DFT results

crystal, space group, theory, self-trapping energy of the hole polaron [eV], hole polaron level above the VBM [eV]
calcium ferrite-type HfScNaO4, -, r²SCAN, 0.81, 2.27
TlSnF7, P21, r²SCAN+rVV10, 1.78, 3.58
double perovskite WMgBa2O6, Fm-3m, r²SCAN, 0.46, 1.61
n = 2 Ruddlesden–Popper Ti2Sr3O7, -, r²SCAN, 0.46, 1.47
Cs3MgICl4, I4/mcm, r²SCAN+rVV10, 0.62, 1.27
CsKMg2F6, P4/mmm, r²SCAN, 1.42, 4.22
K2Na5O2Br3, I4/mmm, r²SCAN, 0.68, 1.53
HgSiF6, R-3, r²SCAN, 1.24, 3.83
Mg5NaO5F, P4/mmm, r²SCAN, 0.77, 2.28
TlSbF6, R-3, r²SCAN+rVV10, 0.95, 2.46
Na3ScBr6, R3, r²SCAN+rVV10, 0.75, 2.24
Li2GeF6, P42/mnm, r²SCAN, 1.67, 4.30
BiPO4, Pbcn, r²SCAN, 0.56, 2.26
Sc5Rb3Cs2O10, C2/m, r²SCAN+rVV10, 0.44, 1.45
Sc2Sr3O5Cl2, I4/mmm, r²SCAN+rVV10, 0.57, 1.81
BaI2·H2O, Pnma, r²SCAN, 0.44, 1.63